Simulation summary

## amorphous InGaZnO4 of low density (4.75 g/cm³), Ga atom (neighbours O at 1.86, 1.89, 1.92, 1.97 and 2.05 Å; nearest metal Ga at 2.75 Å; 4.2 Å from the defect) at interstitial H (charge 0; as H on metal; nearest metals Zn at 1.6 Å, Ga at 3.5 Å, Ga at 4.1 Å, Ga at 4.2 Å and In at 4.4 Å)
LAK on r²SCAN geometries results
remark: a learned potential made the glass; this form is never the stable one in HSE06
site-projected s spin magnetisation (PAW sphere): -0.002 electrons
p-orbital spin population in the atom's PAW sphere: -0.002 electrons
d-orbital spin population in the atom's PAW sphere: 0.000 electrons

## amorphous Ga2O3, O atom (neighbours Ga at 1.79 Å (which has 3 O), Ga at 1.90 Å (5 O), Ga at 2.21 Å (5 O); 2.64 Å from the defect) at an O vacancy holding one H (charge 0; as H on metal; the missing O was bonded to 3 Ga; nearest metals Ga at 1.1 Å, Ga at 1.8 Å, Ga at 3.0 Å, Ga at 3.5 Å and Ga at 3.7 Å)
HSE06 on r²SCAN geometries results
remark: a learned potential made the glass; this form is never the stable one in HSE06
site-projected s spin magnetisation (PAW sphere): 0.004 electrons
p-orbital spin population in the atom's PAW sphere: 0.084 electrons

## amorphous In-Ga-Zn oxide (In:Ga:Zn = 1:3:6), H atom (neighbours Zn at 1.70 Å (which has 3 O), Zn at 1.71 Å (3 O); nearest O at 2.73 and 2.79 Å) at an O vacancy holding one H (charge 0; as H on metal; the missing O was bonded to 4 Zn; nearest metals Zn at 2.0 Å, Zn at 2.0 Å, Zn at 2.0 Å, Zn at 2.2 Å and Zn at 3.2 Å)
LAK on r²SCAN geometries results
remark: a learned potential made the glass; it may ionize in a larger cell; this form is never the stable one in HSE06
site-projected s spin magnetisation (PAW sphere): 0.027 electrons